Calculated properties

1. wurtzite ZnO in P63mc, Bi on Zn's site, in its lowest form at each charge: HSE06 (remark: not checked against measurements) transition level above the valence band top at a hydrostatic volume change of -1.5% (+3/+2) 0.015 eV, transition level above the valence band top at a hydrostatic volume change of +1.5% (+3/+2) 0.169 eV, transition level above the valence band top at +2% biaxial strain in the (001) plane (+3/+2) 0.273 eV, transition level above the valence band top at -1% strain under uniaxial stress along [100] (+3/+2) 0.046 eV, transition level above the valence band top at +1% strain under uniaxial stress along [100] (+3/+2) 0.101 eV
2. the gas-phase dissociative ionization e⁻ + BeCl → Be + Cl⁺ + 2 e⁻: CCSD(T)//ωB97X-D3(BJ) (remark: not checked against measurements) thermochemical threshold energy at 0 K 16.74 eV